Calculated properties

compound; system; theory; remark; thermochemical threshold Eth(0 K) [eV]
gas-phase dissociative ionization e⁻ + CF3C≡CH → CF2CCH + F⁺ + 2 e⁻; parent molecule: 3,3,3-trifluoropropyne; r2SCAN-D4//ωB97X-D3(BJ); -; 22.22
the gas-phase dissociative ionization e⁻ + TaS2 → TaS⁺ + S + 2 e⁻; -; ωB97M-V//ωB97X-D3(BJ); "not checked against measurements; a ground state's spin is unsure"; 12.69
the gas-phase dissociative electron attachment e⁻ + acnac → CH3C(O)CHC(CH3)NCH2⁻ + H; parent molecule: the neutral radical of the 4-methylamino-3-penten-2-onato ligand; PBE0-D3(BJ)//ωB97X-D3(BJ); not checked against measurements; 1.05
dissociative electron attachment to gas-phase WCl3Br yielding Br⁻ and WCl3; -; r2SCAN-D4//ωB97X-D3(BJ); not checked against measurements; 0.10
gas-phase ion-pair formation e⁻ + OtBu → Me2CO⁺ + CH3⁻ + e⁻; parent molecule: tert-butoxyl radical; CCSD(T)//ωB97X-D3(BJ); not checked against measurements; 9.69
the gas-phase ion-pair formation e⁻ + HNMe2 → NMe2⁺ + H⁻ + e⁻; parent molecule: dimethylamine; B2GP-PLYP-D3(BJ)//ωB97X-D3(BJ); "not checked against measurements; a ground state's spin is unsure; the ion is taken intact, though it has a lower isomer"; 12.17
gas-phase dissociative electron attachment e⁻ + SiMe(NMe2)3 → Si(NMe2)3 + CH3⁻; -; B2GP-PLYP-D3(BJ)//ωB97X-D3(BJ); not checked against measurements; 3.90
gas-phase dissociative ionization e⁻ + AcOMe → OAc⁺ (rearranged) + CH3 + 2 e⁻; parent molecule: methyl acetate; CCSD(T)//ωB97X-D3(BJ); -; 11.38
dissociative attachment of a free electron to an isolated CS molecule to form C⁻ and S; -; PBE0-D3(BJ)//ωB97X-D3(BJ); not checked against measurements; 5.80
electron-induced dipolar dissociation of gaseous CH3CF=CH2 into H⁻ and CH2CFCH2⁺; parent molecule: 2-fluoropropene; ωB97M-V//ωB97X-D3(BJ); not checked against measurements; 11.49
gas-phase ion-pair formation e⁻ + YHEt2 → YEt2⁺ + H⁻ + e⁻; -; r2SCAN-D4//ωB97X-D3(BJ); not checked against measurements; 7.44
gas-phase dissociative ionization e⁻ + Ru(CO)4(PMe3) → Ru(CO)3(PMe3) + CO⁺ + 2 e⁻; -; r2SCAN-D4//ωB97X-D3(BJ); not checked against measurements; 15.50